Simulation summary

Crystal, Symmetry, System, Functional, Calculated band gap [eV], lab value
(100) Mn2Fe5Co surface, "I4mm, tetragonal", 9.8 Å thick layer, DFT-HSE06, 0.0, -
Cu5In, "Cmmm, orthorhombic", -, DFT (LDA), 0.0, -
Li4H16AsP3C4O12, "P1, triclinic", -, M06, 7.6, -
(10-10) PtAu surface, "P63/mmc, hexagonal", 14.5 Å thick layer, DFT-HSE06, 0.0, "bulk Au0.5Pt0.5 (alloy): band gap 0 eV (metallic, no gap)"
BaNiGe, Pnma, -, r2SCAN+rVV10, 0.0, -
(11-20) Sr2Ca4La surface, "P3m1, trigonal", 5.8 Å thick layer, DFT-HSE06, 0.0, -
ordered SnS1.5Se0.5, "P-1, triclinic", -, HSE06+D3, 1.8, -
FrPbBi, Imm2, "(010) surface, 14.3 Å film", DFT-HSE06, 1.1, -
TiNbSi4, C2/m, "(100) surface, 13.6 Å film", DFT-r2SCAN, 0.0, -
MgHfNiZn, "F-43m, cubic", -, SCAN+rVV10, 0.0, -
HfTiRu, "Cmcm, orthorhombic", -, DFT-PBEsol, 0.0, -
(010) Na2ZnPH surface, "P21/m, monoclinic", 9.9 Å thick layer, HSE12, 2.7, -